First-principles data

r2SCAN+rVV10 gives a surface O atom (bonded to Si, and to C of the adsorbate; 0.2 Å below the adsorbate-free surface's top heavy atom) beside reacted butanal (inserted into a surface Si-O bond) on dehydrated a-SiO2 (strained, exposed Si sites, 1.4 free OH nm⁻²) (adsorbed at an areal density of 0.69/nm²) (remark: one small patch, and a learned potential made the glass; the surface is metastable, as it has a lower form; other products may be lower) an interatomic distance between bonded O and Si atoms of 1.61 angstrom and a surface–adsorbate O–C bond length of 1.41 angstrom.